Computed values

Calculations on an In atom (bonded to 6 O; 2.42 Å from the defect) at interstitial H (charge +1; as a hydroxyl; nearest metals Zn at 2.4 Å, In at 2.4 Å, Zn at 2.5 Å, Zn at 2.7 Å and Zn at 2.7 Å) in amorphous multicomponent oxide with In, Ga and Zn cations in a mole ratio of 1:3:2 with HSE06 on r2SCAN geometries (remark: such values missed their lab check, which had only other elements; a learned potential made the glass) yield a quadrupole coupling constant C_Q of ¹¹⁵In of 278 MHz.
Calculations on an In atom (bonded to 5 O; to 6 O without the defect; 2.63 Å from the defect) at an O vacancy (charge 0; the missing O was bonded to 1 In, 1 Ga and 2 Zn; nearest metals Ga at 1.7 Å, Zn at 1.8 Å, Zn at 1.9 Å, In at 2.6 Å and Ga at 3.3 Å) in amorphous multicomponent oxide with In, Ga and Zn cations in a mole ratio of 3:1:2 with DFT (r2SCAN) (remark: such values missed their lab check, which had only other elements; a learned potential made the glass) yield a quadrupole coupling constant C_Q of ¹¹⁵In of 214 MHz and a ηQ of 0.21.
Calculations on an In atom (bonded to 5 O and 1 H; to 6 O without the defect; 1.95 Å from the defect) at interstitial H (charge -1; as H on metal; nearest metals Zn at 1.8 Å, In at 1.9 Å, Ga at 2.6 Å, Zn at 2.7 Å and Ga at 3.4 Å) in low-density amorphous InGaZnO4 (5.53 g/cm³) with HSE06 on r2SCAN geometries (remark: such values missed their lab check, which had only other elements; a learned potential made the glass; usually not the lowest form at this charge) yield a quadrupole coupling constant C_Q of ¹¹⁵In of 212 MHz.
Calculations on an In atom (bonded to 4 O and 1 H; to 5 O without the defect; 2.17 Å from the defect) at an O vacancy holding one H (charge +1; as H on metal; the missing O was bonded to 3 In and 1 Zn; nearest metals Zn at 1.9 Å, In at 2.2 Å, In at 2.4 Å, In at 2.6 Å and In at 3.5 Å) in amorphous multicomponent oxide with In, Ga and Zn cations in a mole ratio of 2:1:1 with LAK on r2SCAN geometries (remark: such values missed their lab check, which had only other elements; a learned potential made the glass) yield a quadrupole coupling constant C_Q of ¹¹⁵In of 396 MHz.
Calculations on an In atom (bonded to 5 O; to 6 O without the defect; 2.53 Å from the defect) at an O vacancy (charge +2; the missing O was bonded to 2 In, 1 Ga and 1 Zn; nearest metals Ga at 2.3 Å, In at 2.3 Å, In at 2.5 Å, Zn at 2.7 Å and In at 3.6 Å) in amorphous In-Ga-Zn oxide (In:Ga:Zn = 4:1:1) with LAK on r2SCAN geometries (remark: such values missed their lab check, which had only other elements; a learned potential made the glass; includes a lasting rearrangement of the glass) yield a quadrupole coupling constant C_Q of ¹¹⁵In of 169 MHz.
With LAK on r2SCAN geometries, we obtain for an In atom (bonded to 6 O; 3.73 Å from the defect) at interstitial H (charge -1; as H on metal; nearest metals In at 1.8 Å, In at 2.0 Å, In at 2.5 Å, In at 3.3 Å and In at 3.7 Å) in a-In2O3 (remark: such values missed their lab check, which had only other elements; a learned potential made the glass; usually not the lowest form at this charge) a quadrupole coupling constant C_Q of ¹¹⁵In of 286 MHz.
Calculations on an In atom (bonded to 5 O at 2.03 to 2.56 Å) in amorphous multicomponent oxide with In, Ga and Zn cations in a mole ratio of 3:1:1 (quenched sample no. 2, free of defects) with HSE06 on r2SCAN geometries (remark: such values missed their lab check, which had only other elements; a learned potential made the glass) yield a quadrupole coupling constant C_Q of ¹¹⁵In of -286 MHz.
With DFT (r2SCAN), we obtain for an In atom (bonded to 6 O at 2.08 to 2.33 Å) in amorphous InGaO_x (In/Ga = 2/1) (quenched sample no. 1, free of defects) (remark: such values missed their lab check, which had only other elements; a learned potential made the glass) a quadrupole coupling constant C_Q of ¹¹⁵In of 92 MHz and a ηQ of 0.22.
With HSE06 on r2SCAN geometries, we obtain for an In atom (bonded to 7 O at 2.17 to 2.45 Å) in amorphous multicomponent oxide with In, Ga and Zn cations in a mole ratio of 10:1:1 (quenched sample no. 2, free of defects) (remark: such values missed their lab check, which had only other elements; a learned potential made the glass) a quadrupole coupling constant C_Q of ¹¹⁵In of 214 MHz.
With DFT (r2SCAN), we obtain for an In atom (bonded to 5 O at 2.05 to 2.23 Å) in amorphous InGaO_x (In/Ga = 3/1) (quenched sample no. 2, free of defects) (remark: such values missed their lab check, which had only other elements; a learned potential made the glass) a quadrupole coupling constant C_Q of ¹¹⁵In of 183 MHz and a ηQ of 0.35.
With DFT (r2SCAN), we obtain for an In atom (bonded to 5 O; 2.82 Å from the defect) at an O vacancy (charge +2; the missing O was bonded to 3 In and 1 Zn; nearest metals Zn at 1.7 Å, In at 2.6 Å, In at 2.7 Å, In at 2.8 Å and Zn at 3.2 Å) in amorphous InZnO_x (In/Zn = 1/3) (remark: such values missed their lab check, which had only other elements; a learned potential made the glass; includes a lasting rearrangement of the glass) a quadrupole coupling constant C_Q of ¹¹⁵In of 255 MHz and a ηQ of 0.54.
Calculations on an In atom (with a share of the trapped electrons; neighbours O at 2.10, 2.17, 2.18, 2.23 and 2.38 Å; nearest metal Ga at 3.06 Å; 2.55 Å from the defect) at interstitial H (charge -1; as a hydroxyl; nearest metals Ga at 2.5 Å, In at 2.6 Å, Ga at 2.7 Å, In at 2.7 Å and In at 3.5 Å) in amorphous InGaO_x (In/Ga = 1/2) with HSE06 on r2SCAN geometries (remark: such values missed their lab check, which had only other elements; a learned potential made the glass; metals trap two of the electrons, and in HSE06 such forms are almost never as stable as charge +1; includes a lasting rearrangement of the glass) yield a quadrupole coupling constant C_Q of ¹¹⁵In of -156 MHz and a ηQ of 0.70.